| Crystal | Case | Functional | Remark | Result |
|---|---|---|---|---|
| Si(100)-(2×1) with two H atoms per dimer, one at each end | surface Si atom (bonded to 2 Si, and to O and Mo of the adsorbate; 0.1 Å above the adsorbate-free surface's top heavy atom) beside reacted MoO2Cl2 (split into Cl2HMoO (with H from the slab, on Si) and O (on Si)), surface coverage 0.85 nm⁻² | r2SCAN+rVV10 | other products may be lower | d(Si–Si) 2.37 Å; Si–O bond length to the adsorbate 1.65 Å; Si–Mo bond length to the adsorbate 2.54 Å |
| ZB GaAs | Si–Si complex (Si(As)–Si(Ga)), 0 charge state, C_3v configuration | PBEsol at r2SCAN's lattice | - | Si-Si bond distance at the defect in a 64-site cell with one k-point 2.350 Å |
| bare (001) surface of C54-TiSi₂ | surface Si atom (bonded to Si and 4 Ti, and to Hf of the adsorbate; 0.2 Å above the adsorbate-free surface's top heavy atom) beside intact adsorbed HfCp(NMe2)3, surface coverage 0.64 nm⁻² | r2SCAN+rVV10 | the thin slab distorts; the surface is metastable, as it has a lower form; partly dissociated, with a bond stretched by over 18% | d(Si–Si) 2.60 Å; smallest bonded Si–Ti distance 2.63 Å; longest Si–Ti bond 2.83 Å; Si–Hf bond length to the adsorbate 2.95 Å |